First-principles data

Crystal  Space group  Case  Theory  Remark  Result
In-Ga-O in the amorphous phase (In:Ga at. ratio 1:2)  -  O atom (bonded to 3 Ga at 1.89 to 1.96 Å), pristine, quenched model 4  HSE06 on r2SCAN geometries  such values missed their lab check; a learned potential made the glass  ¹⁷O NMR quadrupolar coupling parameter C_Q 6.06 MHz
Cl-modified TiN(100) (N → 3 Cl, 2.8 per nm²), initially bare  -  recoil ejection of Cl from the surface, T = 0 K, cell area A = 0.71 nm², outward recoil ⊥ surface, Cl bound to 3 substrate Ti atoms, height −1.02 Å relative to the topmost atom  RPBE on r2SCAN geometries  not checked against measurements  rigid dissociation energy for loss of neutral Cl (no atoms relaxed) 4.29 eV
zinc-blende indium phosphide  F-43m, cubic  indium antisite on the phosphorus site (In_P), charge +1, spin 3/2, about Td symmetry, nucleus: P with 4 In at 2.54 to 2.56 Å, 4.24 Å from the atom with the most spin, mean of 12 alike  r2SCAN on HSE06 geometries  the isotropic part lacks core polarization  isotropic ³¹P hyperfine coupling constant 25.1 MHz; axial hyperfine parameter b of phosphorus-31 (with A∥ = a + 2b) 7.65 MHz
gas-phase reaction between RuO4 and GeH4 yielding the addition product RuO2(GeH3O)(OH)  -  -  PW6B95-D3(BJ)//ωB97X-D3(BJ)  not checked against measurements  activation enthalpy ΔH‡ at 298 K for the singlet pathway from isolated reactants 19.0 kJ/mol
otherwise H-covered Ge(001)-2×1  -  reaction SnCl2(g) → SnCl2* (addition to dangling bonds; the Sn atom bridges the two sites) at the two atoms of one dimer (bare Ge and bare Ge), 2.56 nm² cell  r2SCAN+rVV10  -  final-state Sn–Ge bond length (shorter of the two bonds formed) 2.65 Å; product Sn–Ge distance for the longer of the two bonds formed in the reaction 2.65 Å
monoclinic ZrO2  P21/c  Al on Zr's site next to Ta on Zr's site, charge +1, spin 1/2, about C1 symmetry, nucleus: Al with 6 O at 1.85 to 2.07 Å, part of the defect, 2.07 Å from the atom with the most spin  r2SCAN on HSE06 geometries  a lower, rearranged state exists  site spin magnetisation (Voronoi-cell integration) -0.008 electrons
Ga-Zn-O in the amorphous phase (Ga:Zn at. ratio 1:1)  -  Zn atom (with a share of the trapped electrons; neighbours O at 1.92, 2.06 and 2.10 Å; nearest metal Zn at 2.40 Å; 2.42 Å from the defect) at an O vacancy holding one H (charge -1; as H on metal; the missing O was bonded to 2 Ga and 2 Zn; nearest metals Ga at 1.7 Å, Zn at 2.1 Å, Ga at 2.3 Å, Zn at 2.4 Å and Zn at 2.8 Å)  LAK ΔSCF on r2SCAN geometries  not checked against measurements; a learned potential made the glass; it may ionize in a larger cell; metals trap two of the electrons; without the cell's charged background, about 0.2 eV higher per unit of positive charge  Zn 2p core-level binding energy shift relative to the Zn average in the defect-free film -0.70 eV
α-cristobalite SiO2(101) surface with 4.9 single silanol groups per nm²  -  C atom (in C4H12NO3Si; bonded to 2 H, N and C) of the adsorbed product of the step O-SiH2(NEt2)* + O3 → O-SiH2(NEtCHMe-OOOH)* (earlier: SiH2(NEt2)2 binds at O-H and loses NEt2 as HNEt2), θ = 0.61 nm⁻²  PBEsol ΔSCF on r2SCAN+rVV10 geometries  not checked against measurements; the product may have lower forms  core-level C 1s binding-energy shift relative to C bonded to 2 H, N and C in gaseous SiH2(NEt2)2 0.21 eV
bare, unpassivated (001) surface of the monoclinic polymorph of HfO2  -  C atom (in C2H5; bonded to 2 H and C, and to Hf of the surface) of reacted AlEt3 (split into C4H10Al (on Hf and O) and C2H5 (on Hf)), θ = 0.95 nm⁻²  HSE06 ΔSCF on r2SCAN+rVV10 geometries  its lab check passed, but had no case like this; the surface is metastable, as it has a lower form; other products may be lower  C 1s BE (vs. E_vac of the adsorbate-free surface, one-point calibration to experiment) 288.53 eV
zircon (ZrSiO4)  -  calcium atom occupying a silicon lattice site (Ca_Si)  r2SCAN meta-GGA  this charge state isn't settled  nearest-neighbour distance dNN of Ca (neighbour: O), charge +4 2.22 Å; distance of the Ca atom from the lattice site, charge +4 1.69 Å; nearest-neighbour distance dNN of Ca (neighbour: O), charge +3 2.11 Å; distance of the Ca atom from the lattice site, charge +3 1.43 Å; nearest-neighbour distance dNN of Ca (neighbour: O), charge +2 2.05 Å; distance of the Ca atom from the lattice site, charge +2 1.55 Å
fluorinated (-111)-oriented slab of monoclinic HfO2 with 18.3 × 10¹⁴ fluorine atoms per cm²  -  reaction Hf* + 4 F* + CO(g) → Hf vacancy + HfF4(CO)(g) at a top Hf atom (originally bonded to 6 F; already out on the surface, 6.3 Å from its lattice site), for a reconstructed variant of the surface, lateral cell area 1.31 nm²  HSE06-D3(BJ)//r2SCAN+rVV10  not checked against measurements; the surface has many rebuilt forms, and lower ones may exist; the surface is metastable, as it has a lower form  energy change of the overall reaction per etched atom 2.15 eV
vapor-phase reaction of Pt(CH2CHCH2)2 with SiH3N(CH3)2 to form Pt(CH2CHCH2)(N(CH3)2) and SiH3CH2CHCH2  -  -  ωB97M-V//ωB97X-D3(BJ)  not checked against measurements  ΔH_rxn at 298 K 101.7 kJ/mol; ΔG_rxn (100 °C, 1 bar) 92.7 kJ/mol; ΔG_rxn (200 °C, 1 bar) 90.8 kJ/mol; ΔG_rxn (300 °C, 1 bar) 89.1 kJ/mol; ΔG_rxn (400 °C, 1 bar) 87.4 kJ/mol